Computed values

Formula  System  Theory  Remark  Result
amorphous InGaZnO4 with a low mass density of 5.24 g cm⁻³  O atom (neighbours Zn at 1.94 Å (which has 4 O), Zn at 1.96 Å (4 O), In at 2.00 Å (4 O); 3.72 Å from the defect) at an O vacancy (charge 0; the missing O was bonded to 1 In, 1 Ga and 1 Zn; nearest metals Zn at 1.7 Å, In at 1.7 Å, Ga at 2.8 Å, In at 3.1 Å and Ga at 3.3 Å)  HSE06 on r2SCAN geometries  such values missed their lab check; a learned potential made the glass  ¹⁷O QCC (C_Q) -4.64 MHz; EFG asymmetry parameter η 0.79
the reaction Al(C2H5)Cl* → AlCl* + C2H5* on Al/Rh-terminated RhAl(110)  -  rev-vdW-DF2  -  TS Al···C distance (bond cleavage) 2.59 Å; ν‡ (magnitude of the imaginary frequency, fixed slab) 152 cm⁻¹; Q_ads^TS (Bader, net) 0.31 e; ZPE(TS) − ZPE(reactant state) -0.05 eV